Computed values

Compound & Symmetry & System & Theory & Calculated bandgap [eV] & measured \\
\hline
CuAg3Ga2Al2Te8 & C2 & - & GW (G0W0 from r²SCAN) & 0.95 & - \\
ordered Mg₀.₅Zn₀.₅O & Pmma, No. 51 & (1 0 0) surface, 6.4 Å thick film & DFT-HSE06 & 3.81 & Mg0.5Zn0.5O (alloy): band gap = 4.5 eV (film) \\
Sc₄InC₂S & P-6m2, No. 187 & (11-20) surface, 5.0 Å thick film & DFT (LDA) & 0.00 & - \\
intermetallic BaGa & I4/mmm, No. 139 & - & DFT-HSE06 & 0.00 & - \\
tin platinum sulfide (SnPt₃S₈) & P2/m, No. 10 & nanosheet, number of layers: 2 & HSE12s & 2.17 & - \\
SrPdZnSn2 & - & (100) film, about 9 Å thick (on the ordered crystal's own axes) & DFT-HSE06 & 0.00 & - \\
tantalum tungsten selenide (TaWSe₄) & Pmma, No. 51 & nanosheet, 1 ML & DFT (LDA) & 0.00 & - \\
ScHfAu4 & C2/m & (010) surface, 5.3 Å film & HSE12s & 0.00 & - \\